{"compound": "low-density amorphous InGaZnO4 (4.75 g/cm³)", "system": "In atom (with a share of the trapped electrons; neighbours O at 2.14, 2.16, 2.18, 2.33 and 2.41 Å; nearest metal In at 2.97 Å; 2.78 Å from the defect) at interstitial H (charge -1; as a hydroxyl; nearest metals Zn at 2.5 Å, In at 2.8 Å, Ga at 2.9 Å, In at 2.9 Å and Ga at 3.5 Å)", "method": "HSE06 on r2SCAN geometries", "remark": "such values missed their lab check, which had only other elements; a learned potential made the glass; it may ionize in a larger cell; metals trap two of the electrons, and in HSE06 such forms are almost never as stable as charge +1; includes a lasting rearrangement of the glass", "nuclear quadrupole interaction constant C_Q(¹¹⁵In) [MHz]": 230, "quadrupolar asymmetry": 0.25}